| compound | case | method | remark | result |
|---|---|---|---|---|
| the second transition state in the aqueous cleavage of the Si-O bond of Si(OH)3-OSi(OH)3 (a cluster model of SiO2) by F⁻ | 4 further explicit waters, etchant at 1 mol/L, associative path; at this point: Si-O breaks | B3LYP-D4/C-PCM | - | interatomic distance r(Si-O) for the bond to the departing group 2.362 Å; magnitude of the imaginary vibrational frequency 122 cm^-1 |
| a-InGaZnO$_4$ at a low density of 5.53 g/cm³ | O atom (bonded to 1 Ga and 2 Zn; 2.60 Å from the defect) at interstitial H (charge +1; as a hydroxyl; nearest metals Zn at 2.6 Å, In at 2.7 Å, In at 2.8 Å, Ga at 3.2 Å and Ga at 3.2 Å) | r2SCAN meta-GGA | such values missed their lab check; a learned potential made the glass; includes a lasting rearrangement of the glass | C_Q(¹⁷O) 4.63 MHz; EFG asymmetry parameter η 0.34 |
| gaseous MoCl(NCMe)⁺ | cation of: (acetonitrile)chloromolybdenum | ωB97M-V//ωB97X-D3(BJ) | - | multiplicity of the electronic ground state 5 |
| amorphous In-Ga-Zn oxide (In:Ga:Zn = 3:1:2) | O atom (bonded to 1 In and 3 Zn; 3.23 Å from the defect) at an O vacancy (charge 0; the missing O was bonded to 3 In and 1 Zn; nearest metals Zn at 1.6 Å, In at 1.9 Å, In at 2.5 Å, In at 2.9 Å and In at 3.1 Å) | r2SCAN meta-GGA | not checked against measurements; a learned potential made the glass; it may ionize in a larger cell; with the core hole its sign may differ | ΔE$_B$(O 1s, initial state) with respect to the pristine-film O average 0.05 eV; O 1s binding energy shift without final-state effects, relative to the same atom in the absence of the defect -0.18 eV |
| F interstitial in amorphous In-Ga-Zn-O (In:Ga:Zn = 2:1:3) | charge -1, as a fluoride ion, with F bonded to Zn at 2.08 Å, Zn at 2.08 Å, Zn at 2.37 Å | r2SCAN meta-GGA | a learned potential made the glass | largest harmonic vibrational wavenumber with only the defect atoms free to move 322 cm^-1; Bader charge on that F atom -0.81 e |
| wurtzite AlN with 25% Zn and 25% Zr on the cation sublattice | stress-free, one quasi-random Al24Zn12Zr12N48 cell, lowest unconstrained path found for polarization reversal in 48 formula units | r²SCAN+rVV10 | - | volume per cation site at the transition state 24.09 Å^3; c/a at the transition state 1.542; calculated band gap E$_g$ (at the transition state) 1.99 eV |
| vacuum-separated HfO$_2$ (010) slab containing 6 cation layers and constructed from the monoclinic structure (space group P21/c) | with 1 × (O replaced by 2 Cl) on each face per 26 Å² cell | r²SCAN+rVV10 | not checked against measurements | ⟨d(Cl–cation)⟩ for surface Cl bound to 1 cation 2.39 Å; average atoms-in-molecules (AIM) charge per surface Cl atom bonded to 1 cation -0.65 e; ⟨M–Cl⟩ bond length of 2-coordinated surface Cl atoms 2.53 Å; mean QTAIM charge of surface Cl with 2 nearest-neighbour cations -0.65 e; ⟨M–O⟩ bond length of 2-coordinated surface O atoms 1.93 Å; mean QTAIM charge of surface O with 2 nearest-neighbour cations -1.19 e |
| gas-phase reaction WCl5 + SiH4 → WHCl4 + SiH3Cl | - | CCSD(T)//PBE0-D3(BJ) | not checked against measurements; spin-orbit coupling is treated only roughly | one-step barrier height in enthalpy at 298 K with respect to the free reactants 61.7 kJ/mol |
| amorphous multicomponent oxide with In, Ga and Zn cations in a mole ratio of 5:1:3 | Zn atom (neighbours O at 1.96, 1.96 and 2.01 Å; nearest metal Zn at 2.65 Å; 1.84 Å from the defect) with the most spin in its sphere at an O vacancy (charge +1; the missing O was bonded to 3 In and 1 Zn; nearest metals Zn at 1.8 Å, In at 2.1 Å, In at 2.2 Å, In at 2.8 Å and Zn at 3.0 Å) | HSE06 on r²SCAN geometries | not checked against measurements; a learned potential made the glass; it may ionize in a larger cell; the isotropic part lacks core polarization; this form is never the stable one in HSE06 | A$_{iso}$(⁶⁷Zn) 249 MHz; ⁶⁷Zn HFC tensor principal value of least magnitude 241 MHz; ⁶⁷Zn hyperfine principal value (intermediate in magnitude) 243 MHz; largest-magnitude principal value of the ⁶⁷Zn hyperfine tensor 264 MHz |
| (10-14) facet of MgCl$_2$ | reaction Mg(en)* + 2 Cl* → Mg vacancy + MgCl2(en)(g) (en = ethylenediamine) at a top Mg atom (originally bonded to 5 Cl), 1.56 nm² cell | ωB97M-V//r²SCAN+rVV10 | not checked against measurements | ΔE$_{des}$ of the etch product 3.12 eV |
| aqueous conversion of [In(HP2O7)(OH)(H2O)3]⁻ (octahedral, singlet, ligand bound by 2 phosphoryl O, protonated at phosphoryl O) to [In(H2P2O7)(OH)2(H2O)2]⁻ (octahedral, singlet, ligand bound by 2 phosphoryl O, protonated at phosphoryl O ×2) | balanced by liquid water; ligand, in any protonation state: pyrophosphate | LC-ωPBE-D3(BJ)/SMD//B3LYP-D4 with no outer waters | not checked against measurements | standard free energy change ΔG° at 25 °C 0.5 kJ/mol |
| amorphous multicomponent oxide with In, Ga and Zn cations in a mole ratio of 1:4:1 | Ga atom (neighbours O at 1.86, 1.87 and 1.88 Å; H at 1.62 Å; nearest metal Ga at 3.01 Å; 1.62 Å from the defect) at an O vacancy holding one H (charge -1; as H on metal; the missing O was bonded to 3 Ga; nearest metals Ga at 1.8 Å, Ga at 2.2 Å, Ga at 2.4 Å, Ga at 2.8 Å and Zn at 3.2 Å) | r2SCAN meta-GGA | not checked against measurements; a learned potential made the glass; it may ionize in a larger cell; metals trap two of the electrons, and in HSE06 such forms are almost never as stable as charge +1; without the cell's charged background, about 0.2 eV higher per unit of positive charge; with the core hole its sign may differ | ΔE$_B$(Ga 1s, initial state) with respect to the pristine-film Ga average 0.18 eV; Ga 1s binding energy shift without final-state effects, relative to the same atom in the absence of the defect 0.02 eV |